PtTiO4 (I41md) was studied in r²SCAN shifted to the HSE06 gap, where its calculated energy difference ΔE (absorption onset minus band gap) equals 0.52 eV, its direct absorption edge (α = 10 μm⁻¹) equals 3.22 eV, its optical absorption coefficient for vertical transitions at a wavelength of 589 nm equals 0.00 per μm and its ideal solar cell efficiency η (thickness L = 0.5 μm, direct absorption) equals 6.9 %.

Ru2GeAs (Pmc2_1, orthorhombic) was studied in r2SCAN, where its average interband ε₂ between 800 and 2500 nm equals 16.

ZrCuRbTe3 (P2_1/m, monoclinic) was studied in r²SCAN+rVV10, where its heat of formation equals -0.9 eV per atom.

Within r²SCAN+rVV10 shifted to the HSE06 gap, UTlO3Cl (P2_1/m, monoclinic) is found to have a direct absorption edge (α = 1 μm⁻¹) of 3.57 eV, a calculated energy difference ΔE (absorption onset minus band gap) of 0.11 eV, a direct absorption edge (α = 10 μm⁻¹) of 4.07 eV, an optical absorption coefficient for vertical transitions at a wavelength of 589 nm of 0.00 per μm and an ideal solar cell efficiency η (thickness L = 0.5 μm, direct absorption) of 1.0 %.

NaAlTe2 (I4/mcm) was studied in HSE06, where its calculated electronic band gap equals 2.0 eV.

Zr2Ba5N6 (C2/c, monoclinic) was studied in HSE06, where its calculated smallest direct band-gap energy E_g,dir equals 2.11 eV and its calculated band gap with SOC equals 2.10 eV.

Within r2SCAN, TaLiO3 (Pnma, orthorhombic) is found to have a m_h* (∥ a) of 1.4 m₀, a hole effective mass along the c axis of 4.5 m₀ and a hole effective mass along [010] of 13 m₀.

Th2CeN4 (Pbam, orthorhombic) was studied in r2SCAN, where its mean Bader effective charge Q_B of Ce equals 2.07 e, its mean Bader effective charge Q_B of Th equals 2.36 e and its mean Bader effective charge Q_B of N equals -1.70 e.